We ran optPBE-vdW on La4Pt6ZnHgSn8 (space group I-42m) and found that its enthalpy of formation is -0.77 eV atom⁻¹.
When ordered Ba0.5Sr1.5CuAsO (space group No. 6) is calculated with DFT (PBEsol), the enthalpy of formation is -1.46 eV atom⁻¹.
We ran DFT (r2SCAN) on La5Ag4 (space group No. 12) and found that its enthalpy of formation is -0.19 eV atom⁻¹.
We ran DFT (PBEsol) on Ag2HgSnS3Te (space group No. 8) and found that its enthalpy of formation is -0.19 eV atom⁻¹.
When Y3Ru2In (space group No. 123) is calculated with optB86b-vdW (remark: doubtful: it includes the strain energy of another functional's geometry), the enthalpy of formation is -0.42 eV atom⁻¹.
When a sheet of ordered MoSe1.8Te0.2 (space group No. 8) (number of layers: 1) is calculated with r2SCAN+D3(BJ), the enthalpy of formation is -0.62 eV atom⁻¹.
We ran hybrid DFT (HSE06) on Ag2GaBO4 (space group No. 82) and found that its enthalpy of formation is -1.38 eV atom⁻¹.
When HfPdBi (space group No. 189) is calculated with DFT (r2SCAN), the enthalpy of formation is -0.19 eV atom⁻¹.
We ran DFT (r2SCAN) on Sr2Sn3O8 (space group No. 12) and found that its enthalpy of formation is -2.32 eV atom⁻¹.
When BiSb3As4Se4 (space group No. 8) is calculated with r2SCAN+D3(BJ), the enthalpy of formation is -0.11 eV atom⁻¹.
We ran PET-OMat-S (machine-learned potential) on CeTiGe (space group No. 139) and found that its enthalpy of formation is -0.56 eV atom⁻¹.
When double perovskite La2NiRuO6 is calculated with DFT (PBEsol), the enthalpy of formation is -2.24 eV atom⁻¹.